Simulation summary

r2SCAN (VASP) predicts that tantalum replacing ruthenium at the intrinsic stacking fault on the (111) plane in cubic Ru (Fm$\bar{3}$m) (remark: not checked against measurements) has a ΔE$_{seg}$ (site adjacent to the fault plane, nearest position, negative = segregation favored) of 0.213 eV and an E$_{seg}$ at the most stable site near the fault, negative for binding of -0.047 eV.

GGA-PBEsol gives the (201) twin boundary in monoclinic HfO2 (remark: from thin grains and few k-points, so it can be tenths of an eV off; the two grains' band edges are offset, which narrows the gap) a highest occupied level relative to the bulk valence band maximum of -0.03 eV and a lowest empty level referenced to the bulk CBM of 0.23 eV.